harmonic transition-state theory on rev-vdW-DF2 predicts that the surface reaction N2(ads) → 2 N(ads) on Si-terminated IrSi(011) (lattice constants b < a < c) (remark: this method missed its lab check on barriers; a much lower path may exist) has a decadic logarithm of the forward rate coefficient in s⁻¹ at 200 °C of -22.0, a decadic logarithm of the forward rate coefficient in s⁻¹ at 300 °C of -16.5, a decadic logarithm of the forward rate coefficient in s⁻¹ at 400 °C of -12.7, a log10 of the reverse rate coefficient in s⁻¹ per surface site at 300 °C, for unit coverages of the reacting species of 0.7 and a log10 of the reaction probability per gas-surface collision at 300 °C of -28.8.

rev-vdW-DF2 gives cyclo[CH2CHCHCHCHCH] adsorbed on Mo/Si-terminated tetragonal MoSi2(110) a closest C(ads)–Mo(surf) contact of 2.32 Å, a closest C(ads)–Si(surf) contact of 1.98 Å and a longest C–C bond in the adsorbed species of 1.52 Å.

r2SCAN+rVV10//rev-vdW-DF2 predicts that RhCl(CO)2* dissociation into RhCl(CO)* and CO* on Rh(211) (remark: this method puts whole depositions too far uphill; the slab's lower magnetic state isn't used) has a ΔE_rxn (species adsorbed separately) of -0.55 eV.

r2SCAN+rVV10 gives free-standing α-Al2O3 in the corundum structure (R-3c, (10-10) slab, thickness = 12 cation layers) (indexed on a 4.8 × 4.8 × 13.0 Å cell, at +2% biaxial strain, bare) (remark: this method missed its lab check) a relative change in interlayer spacing from the bulk value for cation layers 1 and 2 (layer 1 at the surface, mean of the two faces) of -31.8 %, a relative change in interlayer spacing from the bulk value for cation layers 2 and 3 (layer 1 at the surface, mean of the two faces) of 16.4 %, a relative change in interlayer spacing from the bulk value for cation layers 3 and 4 (layer 1 at the surface, mean of the two faces) of -5.8 %, a relative change in interlayer spacing from the bulk value for cation layers 4 and 5 (layer 1 at the surface, mean of the two faces) of 2.4 %, a relative change in interlayer spacing from the bulk value for cation layers 5 and 6 (layer 1 at the surface, mean of the two faces) of -1.4 % and a relative change in interlayer spacing from the bulk value for cation layers 6 and 7 (layer 1 at the surface, mean of the two faces) of 1.0 %.

PBEsol predicts that the Ta_Pt defect in Pt (space group Fm-3m) (remark: this method missed its lab check) has an elastic dipole P, with Pij = P δij (positive for expansion of the host) of 2.9 eV.

r²SCAN predicts that a Ga atom (with a share of the trapped electrons; neighbours O at 1.88, 1.96 and 1.99 Å; nearest metal Ga at 2.41 Å; 1.9 Å from the defect) at an O vacancy holding one H (charge -1; as H on metal; the missing O was bonded to 3 Ga; nearest metals Ga at 1.7 Å, Ga at 1.9 Å, Ga at 2.3 Å, Ga at 3.4 Å and Ga at 3.6 Å) in amorphous Ga2O3 (remark: a learned potential made the glass; metals trap two of the electrons, and in HSE06 such forms are almost never as stable as charge +1) has a Δns in the atomic sphere relative to the same atom without the defect of 0.20.

HSE06 gives monoclinic (P21/c) Hf0.5Zr0.5O2 with Sn on 12.5% of the cation sites (stress-free, one quasi-random Hf14Zr14Sn4O64 cell) a mean static relative permittivity at constant strain of 18.5, a lowest principal low-frequency permittivity at constant strain, electronic plus ionic of 15.1, an intermediate principal static dielectric constant at constant strain of 18.8 and an ε_max^S (static, largest principal value) of 21.5.

r²SCAN gives the Au_Hf defect in baddeleyite-type HfO2 (charge -3) (remark: such values missed their lab check) an initial-state O 1s BE shift vs. pristine bulk (one atom, 2.0 Å from defect center) of -0.30 eV, an initial-state O 1s BE shift vs. pristine bulk (one atom, 2.2 Å from defect center) of -0.39 eV, an initial-state O 1s BE shift vs. pristine bulk (one atom, 2.4 Å from defect center) of -1.12 eV, an initial-state O 1s BE shift vs. pristine bulk (one atom, 2.5 Å from defect center) of -1.20 eV, a mean initial-state O 1s binding energy shift of 2 atoms at 2.8 Å from the defect centre, relative to the pristine crystal of -1.19 eV and an initial-state O 1s BE shift vs. pristine bulk (one atom, 2.9 Å from defect center) of -1.32 eV.

r2SCAN with HSE06 band edges gives Er on C's site in 3C-SiC (with chemical potentials relative to the elements of 0 eV for Er and 0 eV for C) (remark: not converged with the cell's size; the guest's 4f shell is frozen; not checked against measurements) a formation energy E_f of the defect with charge +2 for a Fermi level at the top of the valence band of 6.56 eV, a formation energy E_f of the defect with charge -1 for a Fermi level at the top of the valence band of 13.20 eV and an E_form (EF at midgap) of 8.79 eV.

r2SCAN+rVV10 gives wurtzite GaN with Zn on 33.3% of the cation sites and Ta on 16.7% of the cation sites (stress-free, one quasi-random Ga24Zn16Ta8N48 cell) (remark: this method missed its lab check) a high-frequency dielectric constant perpendicular to the c axis of 6.27 and an electronic dielectric constant along [0001] of 6.61.

transition-state theory on HSE06-D3(BJ)//r2SCAN+rVV10 predicts that the reaction O-H* + SiHCl3 → O-SiHCl2* + HCl on dried amorphous SiO2, with strained, exposed Si and 1.4 free OH per nm² (1.45 nm² cell, gas at 10 Pa) (remark: r2SCAN+rVV10 missed its lab check on sticking probabilities; a higher saddle may lie on the way; one patch of a glass that a learned potential made; the slab has a lower form; with estimated vibrations) has a log10(k/s⁻¹) from the adsorbed state at 250 °C of 2.5.

scalar-relativistic MP2 predicts that the isolated neutral Ti–Co diatomic system (lowest electronic state found, head-on collision, by centre-of-mass energy) (remark: not checked against measurements; less sure, as one determinant describes the pair poorly; far from CCSD(T), as second order isn't enough) has a minimum internuclear distance at a collision energy of 1 eV of 1.289 Å, a minimum internuclear distance at a collision energy of 3 eV of 1.263 Å and a minimum internuclear distance at a collision energy of 10 eV of 1.192 Å.

HSE06 predicts that an O vacancy with added 2 H near the interface of amorphous Al2O3 on β-Ga2O3(-201) (1.1 Å into the β-Ga2O3 from interface 1) (remark: one site in one model; the passivant doesn't stay bonded at the defect; this method missed its lab check) has an isotropic 69Ga hyperfine parameter at the most spin-polarized atom in charge state +3 of 2847.3 MHz.

r²SCAN predicts that an isolated 3.94 nm thick (100) slab of Mo (space group Im-3m) (25 atomic layers) has a density of states at the Fermi level of 0.588 states/(eV atom).

PBEsol (partly with r2SCAN force constants) + T-matrix and Boltzmann transport gives Y on Sn's site in rutile SnO2 (space group P42/mnm) (charge -1, no free-carrier scattering, 1e20 defects/cm³, averaged over directions) (remark: the same calculation in r2SCAN missed its lab check on dopants that give free carriers) a lattice thermal conductivity at 300 K with defect scattering from the mass difference only of 37.3 W/mK.

r2SCAN on HSE06 geometries gives interstitial C next to interstitial C in diamond cubic Si (space group Fd-3m) (charge -1, spin 1/2, about Cs symmetry, nucleus: Si with 1 C at 1.79 Å and 3 Si at 2.33 to 2.38 Å, 1.79 Å from the atom with the most spin) (remark: the isotropic part lacks core polarization) an isotropic hyperfine constant a(²⁹Si) of 29.9 MHz and an A_dip(²⁹Si) (A∥ = A_iso + 2A_dip) of 0.96 MHz.